First-principles data

[r2SCAN meta-GGA] 2H-MoS2 (space group No. 194), S-site C paired with S-site Cl: binding energy of the complex (positive means attraction) for C_S^{×} + Cl_S^{•} ⇌ (C_S-Cl_S)^{•} = 0.22 eV, binding energy of the complex (positive means attraction) for C_S′ + Cl_S^{•} ⇌ (C_S-Cl_S)^{×} = 0.66 eV, binding energy of the complex (positive means attraction) for C_S′ + Cl_S^{×} ⇌ (C_S-Cl_S)′ = 0.91 eV
[r2SCAN meta-GGA] CoGa5Y (space group No. 123), (100) surface plane, terminated by YCoGa2 over 3 Ga: work function φ = 4.03 eV
[r2SCAN meta-GGA] GdNbO4 (space group C2/c), (110) surface, ending in GdO over O, from the bulk band edges: CBM depth below vacuum = 1.45 eV
[r2SCAN meta-GGA] Al16Rh7Sc6 (space group No. 225), (110) surface plane, terminated by a half layer of Al over 2 Sc and, on the other side, terminated by a half layer of Al over Sc2Rh3Al8: surface energy averaged over both terminations = 1.73 J m⁻², mean direction-averaged surface stress (tensile positive) = 2.0 N/m
[r²SCAN+rVV10] AlCdCuTe3 (space group No. 8), (010) surface plane, terminated by AlCdCuTe3 over AlCdCuTe3: displacement of surface cadmium atoms away from the middle of the slab = -0.56 angstrom, displacement of surface aluminum atoms away from the middle of the slab = -0.62 angstrom, displacement of surface copper atoms away from the middle of the slab = -0.61 angstrom
[HSE06 hybrid DFT] OZn, Zn-site Cu paired with a Zn monovacancy: donor level (+/0) above E_v = 0.37 eV, donor ionization energy (+/0) = 2.16 eV, acceptor ionization energy (0/-) = 0.74 eV, acceptor level (0/-) below E_c = 1.79 eV, double acceptor level (-/2-) above E_v = 1.17 eV, double acceptor level (-/2-) below E_c = 1.36 eV
[r²SCAN with HSE06 band edges] CoO6Sr2Ta (space group No. 225), Sr-site La, optimal growth conditions for forming the defect (remark: further charges may be stable): defect formation energy at the valence band maximum (q = +1) = -2.62 eV, defect formation energy at the valence band maximum (q = 0) = 0.95 eV
[r2SCAN meta-GGA] ScFe4P2 (space group P42/mnm): magnetization = 1.27 T, P(E_F) = -44 %
[r²SCAN+rVV10 with HSE06 band edges] ScSb3Te6 (space group R-3m), Sc vacancy, in the growth that favours it most: energy of defect formation with the Fermi level at the gap centre = 0.14 eV
[r²SCAN with HSE06 band edges] Bi2O6Te (space group No. 64), Bi monovacancy (remark: further charges may be stable; By its imaginary polar vibration the perfect crystal would distort at 0 K, and these numbers are for the undistorted form): double donor level (2+/+) above E_v = 0.97 eV, double donor level (2+/+) below E_c = 1.87 eV, transition level (+/3-) above E_v = 1.24 eV, transition level (+/3-) below E_c = 1.60 eV
[r2SCAN meta-GGA] NOZr4 (space group No. 109), (101) surface plane, terminated by O over Zr and, on the other side, terminated by Zr over Zr2N, Zr and N: surface energy averaged over both terminations = 1.70 J m⁻², mean direction-averaged surface stress (tensile positive) = 1.4 N/m
[HSE06 hybrid DFT] scheelite-type LuO4V (space group No. 88), vanadium-site Mo (remark: further charges may be stable): donor level (+/0) above E_v = 3.34 eV, donor ionization energy (+/0) = 0.83 eV
[r²SCAN with HSE06 band edges] InPS4 (space group No. 82), S-site As: donor level (+/0) above E_v = 0.88 eV, donor ionization energy (+/0) = 2.62 eV, acceptor ionization energy (0/-) = 1.91 eV, acceptor level (0/-) below E_c = 1.59 eV
[r2SCAN meta-GGA] Fe6GaAl (space group P4/mmm), (112) surface, ending in Fe6GaAl over Fe6GaAl: work function φ = 4.75 eV
[r²SCAN+rVV10 with HSE06 band edges] Ca2MgAs2 (space group Cmc21), C on As's site, site 4a at 0 0.18 0.75 (remark: further charges may be stable): acceptor ionization energy (0/-) = 0.53 eV, acceptor level (0/-) below E_c = 1.37 eV
[r²SCAN+rVV10] CdSb2 (space group No. 33), (010) surface plane, terminated by Sb over Cd: energy of filled surface states above the top of the valence band = 0.17 eV, half the trace of the surface stress tensor (tensile positive) = 0.5 N/m